Calculated properties

formula  case  functional  remark  result
c-Si  substitutional Sn adjacent to a Co interstitial defect (Sn_Si–Co_i), Q = +1, S = 1, pseudo-C2v symmetry  r²SCAN on HSE06 geometries  -  net spin on all the Co atoms 1.64 electrons; net spin on all the Si atoms 0.37 electrons; net spin on all the Sn atoms -0.01 electrons
diamond-cubic Ge  substitutional Co (Co_Ge), approximately trigonal (C_3v) centre, charge q = 0, spin state S = 1/2, lattice constants from experiment  DFT-HSE06  may be spin-contaminated  net spin on all the Co atoms 2.16 electrons; net spin on all the Ge atoms -1.16 electrons
tetragonal SrTiO3  Co-on-Ti substitution (Co_Ti), charge state -1, total spin 2, approximate point group C1  PBEsol on HSE06 geometries  the ground state is unsure; some of the distortion may be the host's own  net spin on all the Co atoms 2.89 electrons; net spin on all the O atoms 1.02 electrons; net spin on all the Sr atoms 0.00 electrons; net spin on all the Ti atoms 0.09 electrons